DFT results

With HSE, we obtain for PbCd₂S₃ [#156] (on the lattice of PbCd2Se3) a mean NN distance of 2.685 angstrom and a mean radius of the first coordination shell around the sulfur site of 2.706 angstrom.